Simulation summary

Task: estimate the DFT-r2SCAN result for Rb2Mg(CO3)2 (space group R-3m).
Answer: electric field gradient Vzz at Rb 3.66 ×10²¹ V/m², EFG asymmetry parameter η at the Rb site 0.00, unsigned quadrupole coupling constant (QCC) of Rb 11.8 MHz, maximum rubidium nuclear quadrupole resonance (NQR) frequency 5.91 MHz, electric field gradient Vzz at Mg 0.76 ×10²¹ V/m² and EFG asymmetry parameter η at the Mg site 0.00

Q: What does r²SCAN+U give for F5 Mn1 Sr1 (space group No. 15)?
A: The max. atomic-sphere spin moment ms is 3.25 μ_B, the avg. spin splitting (VBM − 1 eV to VBM) is 0.002 eV, the mean spin-splitting energy over the first 1 eV of the unoccupied bands is 0.00 eV and the E(best non-AM order) − E(best AM order) is 0.0 meV per magnetic atom.

Q: What does DFT-HSE06 give for Ge1 Hg1 Se1 (space group No. 11)?
A: The computed fundamental gap including spin–orbit effects is 0.00 eV.

Task: estimate the DFT-r2SCAN result for ScCu3Ga2 (space group P63/mmc).
Answer: V/N 14.4 Å³/atom

Q: What does r²SCAN+rVV10 give for Ag1 Br3 Rb4 (space group No. 65)?
A: The computed minimum vertical gap between the valence and conduction bands is 2.31 eV.

Task: estimate the r²SCAN+rVV10 result for BiInSe3 (space group Pnma).
Answer: mh* along b 0.90 m_0, m*h,a 1.3 m_0 and m*h,∥c 1.7 m_0

Q: What does r²SCAN shifted to the HSE06 gap give for Bi1 Cu1 F2 S1 (space group No. 63)?
A: The direct optical absorption onset E_onset at 1 μm⁻¹ is 3.11 eV, the computed offset of the absorption onset above the band gap is 0.28 eV, the direct optical absorption onset E_onset at 10 μm⁻¹ is 3.60 eV, the optical absorption coefficient for vertical transitions at a wavelength of 589 nm is 0.00 per μm and the ideal solar conversion efficiency of a 0.5 micron thick PV cell without phonon-assisted absorption is 3.0 %.

Q: What does DFT-r2SCAN give for Au1 Hf1 Rh1 Zn1 (space group No. 119)?
A: The V/N is 16.0 Å³/atom.

Q: What does DFT-r2SCAN give for MgAl5 (space group Amm2)?
A: The electric field gradient Vzz at Mg is 0.05 ×10²¹ V/m², the EFG asymmetry parameter η at the Mg site is 0.14, the unsigned quadrupole coupling constant (QCC) of Mg is 0.227 MHz and the maximum magnesium nuclear quadrupole resonance (NQR) frequency is 0.068 MHz.

Q: What does DFT-r2SCAN give for In4 Pd1 Ti3 (space group No. 123)?
A: The Pd–In nearest-neighbor distance is 2.83 Å and the Ti–In nearest-neighbor distance is 2.97 Å.

Q: What does r²SCAN+rVV10 shifted to the HSE06 gap give for Cs1 I2 K2 O1 Rb1 (space group No. 107)?
A: The computed offset of the absorption onset above the band gap is 0.16 eV, the direct optical absorption onset E_onset at 10 μm⁻¹ is 4.42 eV, the optical absorption coefficient for vertical transitions at a wavelength of 589 nm is 0.00 per μm and the ideal solar conversion efficiency of a 0.5 micron thick PV cell without phonon-assisted absorption is 7.3 %.

Task: estimate the DFT-r2SCAN result for Hf1 Na2 O12 Te3 (space group No. 166).
Answer: E_form -1.67 eV/atom

Q: What does r²SCAN+rVV10 give for Dy1 Pa1 Po4 (space group No. 44)?
A: The mean Bader charge on dysprosium atoms is 1.63 e, the mean Bader charge on protactinium atoms is 1.64 e and the mean Bader charge on polonium atoms is -0.82 e.

Task: estimate the DFT-r2SCAN result for Co1 Mg1 Zn1 (space group No. 74).
Answer: mean Bader charge on magnesium atoms 1.56 e, mean Bader charge on cobalt atoms -0.95 e and mean Bader charge on zinc atoms -0.61 e

Q: What does DFT-r2SCAN give for As4 Hf3 Ni3 Pd1 (space group No. 6)?
A: The mean Bader charge on hafnium atoms is 1.69 e, the mean Bader charge on nickel atoms is -0.20 e, the mean Bader charge on palladium atoms is -0.61 e and the mean Bader charge on arsenic atoms is -0.96 e.

Task: estimate the DFT-r2SCAN result for Ca1 Cu1 F5 (space group No. 14).
Answer: electron density-of-states effective mass 12 m_0, effective density of states in the conduction band at 300 K 9.9e+20 per cm³, separation between the lowest conduction band and the next one of the same spin 0.00 eV, effective mass of holes 13 m_0, hole density-of-states effective mass 13 m_0 and valence-band effective DOS at 300 K 1.2e+21 per cm³